DFT results

* silicon diselenide (P-3m1, no. 164), +1.5% (0001) biaxial strain: HSE06+D3 unit cell dimension a 3.510 angstrom, lattice parameter c 6.213 angstrom, D_calc 4.660 g/cm3, mean nearest-neighbour distance 2.462 angstrom, minimum first-shell coordination distance d_min of Se 2.462 angstrom, longest Se–neighbour distance in the first coordination sphere 2.462 angstrom [experiment: unstrained SiSe2 (phase not stated): density 3.665 g/cm³]
* InO4ScZn (R3m, no. 160), +1% (0001) biaxial strain: DFT-r2SCAN unit cell dimension a 3.446 angstrom, lattice parameter c 26.22 angstrom, D_calc 5.342 g/cm3, mean nearest-neighbour distance 2.042 angstrom, minimum first-shell coordination distance d_min of Zn 1.973 angstrom, longest Zn–neighbour distance in the first coordination sphere 2.052 angstrom
* C7H8S (P21, no. 4), 6 GPa: HSE06+D3 unit cell dimension a 5.208 angstrom, unit cell dimension b 4.520 angstrom, lattice parameter c 10.91 angstrom, D_calc 1.612 g/cm3, mean nearest-neighbour distance 1.133 angstrom, minimum first-shell coordination distance d_min of H 1.074 angstrom
* CuGeTm (P63mc, no. 186), -2.4% uniaxial deformation along [11-20]: DFT-PBEsol unit cell dimension a 4.170 angstrom, lattice parameter c 7.373 angstrom, D_calc 9.255 g/cm3, mean nearest-neighbour distance 2.576 angstrom, minimum first-shell coordination distance d_min of Cu 2.389 angstrom, longest Cu–neighbour distance in the first coordination sphere 2.411 angstrom